Computed values

Within PBEsol ΔSCF on r2SCAN+rVV10 geometries, a surface Zn atom (bonded to F, and to C of the adsorbate; 0.4 Å above the adsorbate-free surface's top heavy atom) beside reacted GaMe3 (split into C2H6Ga (on F and O) and CH3 (on Zn)) on fluorinated wurtzite ZnO(10-10), with 11.9 F per nm² (coverage 0.75 per nm²) (remark: its lab check passed, but had no case like this; the surface is metastable, as it has a lower form; other products may be lower) is found to have a core-level Zn 2p3/2 binding-energy shift (relative to the substrate's own line) of 1.34 eV.
Within PBEsol ΔSCF on r2SCAN+rVV10 geometries, a surface Zn atom (bonded to 3 S, and to Cl of the adsorbate; 2.2 Å below the adsorbate-free surface's top heavy atom) beside reacted SiCl4 (split into Cl3Si (on S and Zn) and Cl (on Zn)) on bare zinc-blende ZnS(110) (coverage 0.82 per nm²) (remark: its lab check passed, but had no case like this; other products may be lower) is found to have a core-level Zn 2p3/2 binding-energy shift (relative to the substrate's own line) of 0.25 eV.